Computed values

| crystal | space group | case | functional | theoretical band gap [eV] | observed |
|---|---|---|---|---|---|
| AlN (aluminum nitride) | P4$_2$/mnm | - | HLE17 | 4.63 | AlN (2H, P63mc): band gap 6.2 eV (300 K) |
| TiNa$_2$K$_2$Te$_4$ | C222 | -2% (100) biaxial strain | HISS | 2.34 | - |
| Al$_5$Ti$_3$ | Pmm2 | using the Cu$_3$Al$_5$ cell parameters | MS-B86bl | 0.00 | - |
| Al$_2$RaBr$_6$ | R3 | - | HSE06+D3(BJ) | 4.29 | - |